DFT results

At the r2SCAN-L level, Nb2CuS5O in P1 (+4.5% uniaxial strain along [010]) shows a density of states N(E) averaged over approximately EF ± 0.2 eV of 0.322 states/eV per atom.
According to HSE06, WCo2Cu in I4/mmm (remark: doubtful: a missing or small moment may come from starting with too little spin, or none) has a density of states N(E) averaged over approximately EF ± 0.2 eV of 0.392 states/eV per atom.
At the SCAN+rVV10 level, Rh4ZrHfMg2 in P4/mmm shows a density of states N(E) averaged over approximately EF ± 0.2 eV of 0.215 states/eV per atom.
At the AM05 level, Sn3Cd7 in C2/m shows a density of states N(E) averaged over approximately EF ± 0.2 eV of 0.365 states/eV per atom.